The etch step (*Si)3SiH + HCl(g) → (*Si)2SiHCl + *SiH (HCl breaking the Si-Si back bond) on Si(111) with every top Si atom bearing a single H (1.15 nm² surface cell) was studied in transition-state theory on ωB97M-V//r2SCAN+rVV10 (remark: r2SCAN+rVV10 missed its lab check on barriers), where its log10 of the rate of crossing the barrier in s⁻¹ (from the gas at 1 Torr, per free site, 25 °C) equals -27.0, its log10 of the rate of crossing the barrier in s⁻¹ (from the gas at 1 Torr, per free site, 250 °C) equals -14.0, its log10 of the rate of crossing the barrier in s⁻¹ (from the gas at 1 Torr, per free site, 600 °C) equals -7.0 and its log10 of the rate constant of crossing the barrier in s⁻¹ (from the adsorbed state, 25 °C) equals -19.8.

The etch step (*O)3SiF + Cl(g) → (*O)2SiClF + *O• (Cl• breaking the Si-O back bond, from the Si side) on F-terminated α-cristobalite SiO2(101) (4.9 F nm⁻²) (1.63 nm² surface cell) was studied in transition-state theory on HSE06-D3(BJ)//r2SCAN+rVV10 with a ωB97M-V cluster correction (remark: r2SCAN+rVV10 missed its lab check on barriers; a lower path may exist; semilocal DFT tends to lower or remove radicals' barriers; without the halogen atom's spin-orbit coupling), where its log10 of the rate of crossing the barrier in s⁻¹ (from the gas at 1 Torr, per free site, 25 °C) equals -22.1, its log10 of the rate of crossing the barrier in s⁻¹ (from the gas at 1 Torr, per free site, 250 °C) equals -10.7 and its log10 of the rate of crossing the barrier in s⁻¹ (from the gas at 1 Torr, per free site, 600 °C) equals -4.6.